Computed values

When Cu2NiIn in F-43m is calculated with r2SCAN, the formation energy is -0.01 eV per atom.
When Rb2OsCl3Br3 in Fmm2 is calculated with PBE (remark: doubtful: it includes the strain energy of another functional's geometry), the formation energy is -1.11 eV per atom.
When ordered Sn0.5Si0.5Se2 in C2 is calculated with PBEsol, the formation energy is -0.25 eV per atom.
We ran MACE-MPA-0 (machine-learned potential) on Ir6TaGeSi in P-6 and found that its formation energy is -0.21 eV per atom.